Ru4CoNi5 (space group No. 10) by DFT (PBEsol) → energy of mixing from Ru2Co3 and Ru2Ni3 in the R-3m structure 2.747 meV/atom, Poisson's ratio (Hill average) 0.298, longitudinal speed of sound in a polycrystal 6.300 km/s, transverse speed of sound in a polycrystal 3.381 km/s, elastic Debye temperature 493.0 K